First-principles data

| compound | space group | system | functional | remark | result |
|---|---|---|---|---|---|
| IrO2 | P42/mnm | (110) top surface, current along [001], single crystal with fully diffuse surfaces | r²SCAN + a Boltzmann size-effect model | not checked against measurements; its bulk resistivity comes from a calculation that missed its lab check | electrical resistivity at T = 295 K for a square cross-section interconnect line with 5 nm width 47.9 μΩ cm; electrical resistivity at T = 295 K for a square cross-section interconnect line with 10 nm width 29.7 μΩ cm; electrical resistivity at T = 295 K for a square cross-section interconnect line with 20 nm width 20.6 μΩ cm |
| CrB-type AlZr | Cmcm, orthorhombic | (011)-oriented single crystal, current direction [100], completely diffuse boundary scattering at the surfaces | r²SCAN + a Boltzmann size-effect model | not checked against measurements; its bulk resistivity comes from a calculation that missed its lab check | electrical resistivity at T = 295 K for a square cross-section interconnect line with 5 nm width 25.9 μΩ cm; electrical resistivity at T = 295 K for a square cross-section interconnect line with 10 nm width 21.4 μΩ cm; electrical resistivity at T = 295 K for a square cross-section interconnect line with 20 nm width 19.2 μΩ cm |
| D022 TiAl3 | I4/mmm, tetragonal | Al3Ti-type (D0_22), no grain boundaries, completely diffuse surface scattering, orientation average | RPBE + a Boltzmann size-effect model | not checked against measurements; its bulk resistivity comes from a calculation that missed its lab check | electrical resistivity at T = 295 K for a square cross-section interconnect line with 5 nm width 39.0 μΩ cm; electrical resistivity at T = 295 K for a square cross-section interconnect line with 10 nm width 24.8 μΩ cm; electrical resistivity at T = 295 K for a square cross-section interconnect line with 20 nm width 17.6 μΩ cm; electrical resistivity at T = 295 K for a square cross-section interconnect line with 50 nm width 13.3 μΩ cm |
| Mo2CoB2 | Immm | (001) top surface, current in that plane and perpendicular to [100], single crystal with fully diffuse surfaces | r²SCAN + a Boltzmann size-effect model | not checked against measurements; its bulk resistivity comes from a calculation that missed its lab check | electrical resistivity at T = 295 K for a square cross-section interconnect line with 5 nm width 29.7 μΩ cm; electrical resistivity at T = 295 K for a square cross-section interconnect line with 10 nm width 22.5 μΩ cm; electrical resistivity at T = 295 K for a square cross-section interconnect line with 20 nm width 19.0 μΩ cm |
| Ti2InC | P63/mmc | (10-11) top surface, current in that plane and perpendicular to [-12-10], single crystal with fully diffuse surfaces | r²SCAN + a Boltzmann size-effect model | not checked against measurements; its bulk resistivity comes from a calculation that missed its lab check | electrical resistivity at T = 295 K for a square cross-section interconnect line with 5 nm width 162 μΩ cm; electrical resistivity at T = 295 K for a square cross-section interconnect line with 10 nm width 104 μΩ cm; electrical resistivity at T = 295 K for a square cross-section interconnect line with 20 nm width 73.4 μΩ cm |
| Cu2SrSi2 | I4/mmm, tetragonal | (001)-oriented single crystal, current direction [100], completely diffuse boundary scattering at the surfaces | r²SCAN + a Boltzmann size-effect model | not checked against measurements; its bulk resistivity comes from a calculation that missed its lab check | electrical resistivity at T = 295 K for a square cross-section interconnect line with 5 nm width 42.5 μΩ cm; electrical resistivity at T = 295 K for a square cross-section interconnect line with 10 nm width 26.6 μΩ cm; electrical resistivity at T = 295 K for a square cross-section interconnect line with 20 nm width 18.6 μΩ cm |
| Rh2Si | Pnma, orthorhombic | single-crystalline, (011) top surface, in-plane current with I ⟂ [100], specularity parameter p = 0 at all surfaces | r²SCAN + a Boltzmann size-effect model | not checked against measurements; its bulk resistivity comes from a calculation that missed its lab check | electrical resistivity at T = 295 K for a square cross-section interconnect line with 5 nm width 71.0 μΩ cm; electrical resistivity at T = 295 K for a square cross-section interconnect line with 10 nm width 58.6 μΩ cm; electrical resistivity at T = 295 K for a square cross-section interconnect line with 20 nm width 52.6 μΩ cm |
| CrB-type NbB | - | single-crystalline, (011) top surface, in-plane current with I ⟂ [100], specularity parameter p = 0 at all surfaces | r²SCAN + a Boltzmann size-effect model | not checked against measurements; its bulk resistivity comes from a calculation that missed its lab check | electrical resistivity at T = 295 K for a square cross-section interconnect line with 5 nm width 32.3 μΩ cm; electrical resistivity at T = 295 K for a square cross-section interconnect line with 10 nm width 20.6 μΩ cm; electrical resistivity at T = 295 K for a square cross-section interconnect line with 20 nm width 14.5 μΩ cm |
| eta2-CuAl | C2/m | averaged over orientations, single crystal with fully diffuse surfaces | RPBE + a Boltzmann size-effect model | not checked against measurements; its bulk resistivity comes from a calculation that missed its lab check | electrical resistivity at T = 295 K for a square cross-section interconnect line with 5 nm width 31.2 μΩ cm; electrical resistivity at T = 295 K for a square cross-section interconnect line with 10 nm width 18.4 μΩ cm; electrical resistivity at T = 295 K for a square cross-section interconnect line with 20 nm width 11.9 μΩ cm; electrical resistivity at T = 295 K for a square cross-section interconnect line with 50 nm width 7.93 μΩ cm |
| Au | - | grain-boundary-free, perfectly rough surfaces (p = 0), orientationally averaged | r²SCAN with spin–orbit coupling + a Boltzmann size-effect model | not checked against measurements | electrical resistivity at T = 295 K for a square cross-section interconnect line with 5 nm width 19.9 μΩ cm; electrical resistivity at T = 295 K for a square cross-section interconnect line with 10 nm width 11.6 μΩ cm; electrical resistivity at T = 295 K for a square cross-section interconnect line with 20 nm width 7.37 μΩ cm; electrical resistivity at T = 295 K for a square cross-section interconnect line with 50 nm width 4.81 μΩ cm |
| Ni3Mg2P | R-3m, rhombohedral | grain-boundary-free, perfectly rough surfaces (p = 0), orientationally averaged | RPBE + a Boltzmann size-effect model | not checked against measurements; its bulk resistivity comes from a calculation that missed its lab check | electrical resistivity at T = 295 K for a square cross-section interconnect line with 5 nm width 51.0 μΩ cm; electrical resistivity at T = 295 K for a square cross-section interconnect line with 10 nm width 36.7 μΩ cm; electrical resistivity at T = 295 K for a square cross-section interconnect line with 20 nm width 29.6 μΩ cm; electrical resistivity at T = 295 K for a square cross-section interconnect line with 50 nm width 25.6 μΩ cm |
| 211 MAX phase AlV2C | - | (10-10)-oriented single crystal, current direction [-12-10], completely diffuse boundary scattering at the surfaces | r²SCAN + a Boltzmann size-effect model | not checked against measurements; its bulk resistivity comes from a calculation that missed its lab check | electrical resistivity at T = 295 K for a square cross-section interconnect line with 5 nm width 26.9 μΩ cm; electrical resistivity at T = 295 K for a square cross-section interconnect line with 10 nm width 20.4 μΩ cm; electrical resistivity at T = 295 K for a square cross-section interconnect line with 20 nm width 17.0 μΩ cm |
| CaNi2P2 | I4/mmm | (110) top surface, current along [1-11], single crystal with fully diffuse surfaces | r²SCAN + a Boltzmann size-effect model | not checked against measurements; its bulk resistivity comes from a calculation that missed its lab check | electrical resistivity at T = 295 K for a square cross-section interconnect line with 5 nm width 31.3 μΩ cm; electrical resistivity at T = 295 K for a square cross-section interconnect line with 10 nm width 21.3 μΩ cm; electrical resistivity at T = 295 K for a square cross-section interconnect line with 20 nm width 16.3 μΩ cm |
| TaB | Cmcm | (010) top surface, current along [001], single crystal with fully diffuse surfaces | r²SCAN + a Boltzmann size-effect model | not checked against measurements; its bulk resistivity comes from a calculation that missed its lab check | electrical resistivity at T = 295 K for a square cross-section interconnect line with 5 nm width 33.7 μΩ cm; electrical resistivity at T = 295 K for a square cross-section interconnect line with 10 nm width 20.9 μΩ cm; electrical resistivity at T = 295 K for a square cross-section interconnect line with 20 nm width 14.3 μΩ cm |
| face-centered cubic Pb | - | single-crystalline, (001) top surface, in-plane current with I ⟂ [110], specularity parameter p = 0 at all surfaces | r²SCAN + a Boltzmann size-effect model | not checked against measurements; the phonons aren't converged; the lattice has imaginary phonons at 295 K in one or more functionals | electrical resistivity at T = 295 K for a square cross-section interconnect line with 5 nm width 34.8 μΩ cm; electrical resistivity at T = 295 K for a square cross-section interconnect line with 10 nm width 25.8 μΩ cm; electrical resistivity at T = 295 K for a square cross-section interconnect line with 20 nm width 21.5 μΩ cm |
| In2RhLi | Fm-3m, cubic | (110)-oriented single crystal, current direction [1-10], completely diffuse boundary scattering at the surfaces | r²SCAN + a Boltzmann size-effect model | not checked against measurements; its bulk resistivity comes from a calculation that missed its lab check | electrical resistivity at T = 295 K for a square cross-section interconnect line with 5 nm width 28.2 μΩ cm; electrical resistivity at T = 295 K for a square cross-section interconnect line with 10 nm width 18.0 μΩ cm; electrical resistivity at T = 295 K for a square cross-section interconnect line with 20 nm width 13.0 μΩ cm |
| WAl5 | P6322, hexagonal | grain-boundary-free, perfectly rough surfaces (p = 0), orientationally averaged | r²SCAN + a Boltzmann size-effect model | not checked against measurements; its bulk resistivity comes from a calculation that missed its lab check | electrical resistivity at T = 295 K for a square cross-section interconnect line with 5 nm width 59.5 μΩ cm; electrical resistivity at T = 295 K for a square cross-section interconnect line with 10 nm width 35.4 μΩ cm; electrical resistivity at T = 295 K for a square cross-section interconnect line with 20 nm width 23.0 μΩ cm; electrical resistivity at T = 295 K for a square cross-section interconnect line with 50 nm width 15.5 μΩ cm |
| L12 ScPd3 | Pm-3m | (111) top surface, current in that plane and perpendicular to [10-1], single crystal with fully diffuse surfaces | r²SCAN + a Boltzmann size-effect model | not checked against measurements; its bulk resistivity comes from a calculation that missed its lab check | electrical resistivity at T = 295 K for a square cross-section interconnect line with 5 nm width 40.7 μΩ cm; electrical resistivity at T = 295 K for a square cross-section interconnect line with 10 nm width 26.6 μΩ cm; electrical resistivity at T = 295 K for a square cross-section interconnect line with 20 nm width 19.1 μΩ cm |
| NiZnSb | F-43m | averaged over orientations, single crystal with fully diffuse surfaces | PBEsol + a Boltzmann size-effect model | not checked against measurements; its bulk resistivity comes from a calculation that missed its lab check | electrical resistivity at T = 295 K for a square cross-section interconnect line with 5 nm width 26.7 μΩ cm; electrical resistivity at T = 295 K for a square cross-section interconnect line with 10 nm width 17.1 μΩ cm; electrical resistivity at T = 295 K for a square cross-section interconnect line with 20 nm width 12.2 μΩ cm; electrical resistivity at T = 295 K for a square cross-section interconnect line with 50 nm width 9.33 μΩ cm |
| Al | - | single-crystalline, (110) top surface, in-plane current with I ⟂ [1-10], specularity parameter p = 0 at all surfaces | r²SCAN + a Boltzmann size-effect model | not checked against measurements | electrical resistivity at T = 295 K for a square cross-section interconnect line with 5 nm width 12.4 μΩ cm; electrical resistivity at T = 295 K for a square cross-section interconnect line with 10 nm width 7.60 μΩ cm; electrical resistivity at T = 295 K for a square cross-section interconnect line with 20 nm width 5.00 μΩ cm |
| InMg | P4/mmm, tetragonal | (100)-oriented single crystal, current direction [010], completely diffuse boundary scattering at the surfaces | r²SCAN + a Boltzmann size-effect model | not checked against measurements; its bulk resistivity comes from a calculation that missed its lab check | electrical resistivity at T = 295 K for a square cross-section interconnect line with 5 nm width 14.3 μΩ cm; electrical resistivity at T = 295 K for a square cross-section interconnect line with 10 nm width 9.60 μΩ cm; electrical resistivity at T = 295 K for a square cross-section interconnect line with 20 nm width 7.28 μΩ cm |
| Li2PdAl | F-43m | (110) top surface, current in that plane and perpendicular to [1-10], single crystal with fully diffuse surfaces | r²SCAN + a Boltzmann size-effect model | not checked against measurements; its bulk resistivity comes from a calculation that missed its lab check | electrical resistivity at T = 295 K for a square cross-section interconnect line with 5 nm width 26.0 μΩ cm; electrical resistivity at T = 295 K for a square cross-section interconnect line with 10 nm width 16.5 μΩ cm; electrical resistivity at T = 295 K for a square cross-section interconnect line with 20 nm width 11.8 μΩ cm |
| δ-Al3Pd2 | P-3m1, trigonal | (11-20)-oriented single crystal, current direction [0001], completely diffuse boundary scattering at the surfaces | r²SCAN + a Boltzmann size-effect model | not checked against measurements; its bulk resistivity comes from a calculation that missed its lab check | electrical resistivity at T = 295 K for a square cross-section interconnect line with 5 nm width 30.4 μΩ cm; electrical resistivity at T = 295 K for a square cross-section interconnect line with 10 nm width 20.6 μΩ cm; electrical resistivity at T = 295 K for a square cross-section interconnect line with 20 nm width 14.7 μΩ cm |
| Os2LuSi2 | I4/mmm, tetragonal | (101)-oriented single crystal, current direction [010], completely diffuse boundary scattering at the surfaces | r²SCAN + a Boltzmann size-effect model | not checked against measurements; its bulk resistivity comes from a calculation that missed its lab check | electrical resistivity at T = 295 K for a square cross-section interconnect line with 5 nm width 50.0 μΩ cm; electrical resistivity at T = 295 K for a square cross-section interconnect line with 10 nm width 35.4 μΩ cm; electrical resistivity at T = 295 K for a square cross-section interconnect line with 20 nm width 28.0 μΩ cm |